Calculations on a film with its surfaces parallel to the (110) planes of MgIrZn (about 9 Å thick, with Cd for the outermost Mg) with DFT-HSE06 yield a DOS near E<sub>F</sub> (about ±0.2 eV) of 0.326 states/eV per atom.
With DFT-r2SCAN, we obtain for PdNi<sub>5</sub> in P-62m a unit cell dimension a of 4.351 angstrom and a c-axis lattice parameter of 4.165 angstrom.
With DFT-PBEsol, we obtain for Sn2SiGe3Se12 in P1 a CBM effective mass of 0.23 m_0.
Calculations on substitutional indium on the aluminum site in BaZn<sub>2</sub>AlSn in I4mm (1 in 5) with r2SCAN+SOC (remark: doubtful: it includes the strain energy of another functional's geometry) yield an energy of substitution of -0.31 eV.
Calculations on the (100) surface plane of NbPd<sub>2</sub> in I4/mmm (10.0 Å film) with DFT-PBEsol yield a vacuum work function of 4.44 eV.
With MACE-MPA-0 (machine-learned potential), we obtain for BaIrGeO<sub>6</sub> in P312 (remark: not the ground state) a c<sub>44</sub> of 30.61 GPa, a Poisson's ratio (Hill) of 0.341, a longitudinal wave speed c<sub>L</sub> in a polycrystal of 4.600 km/s, a transverse acoustic velocity v<sub>T</sub> in polycrystalline form of 2.261 km/s and a θ<sub>D</sub> from the mean sound velocity of 304.7 K.
Calculations on a neutral hydrogen interstitial defect in Zr<sub>3</sub>TiN<sub>4</sub> in I4/mmm (32-atom cell) with DFT-r2SCAN yield a DOS near E<sub>F</sub> (about ±0.4 eV) of 0.376 states/eV per atom.
Calculations on the (110) surface plane of BaCaZn in P4/mmm (10.9 Å film) with SOGGA yield a vacuum work function of 2.59 eV.
Calculations on the (100) surface of LiFeCl4 in I-4 (8.4 Å film) with DFT-PBEsol yield a CBM depth below vacuum of 6.24 eV.
With DFT-PBEsol, we obtain for the (010) surface of HfZr2TiN2 in Amm2 (15.2 Å film) a vacuum work function of 3.38 eV.
With DFT-r2SCAN, we obtain for a neutral Mo-on-Ru antisite in Mo3Ru in Pm-3n (32-atom cell) a DOS near E<sub>F</sub> (about ±0.4 eV) of 0.974 states/eV per atom.
With rVV10, we obtain for a sheet of ZrSHBr in R3m (1 layer) (remark: doubtful) a CBM depth below vacuum of 4.76 eV.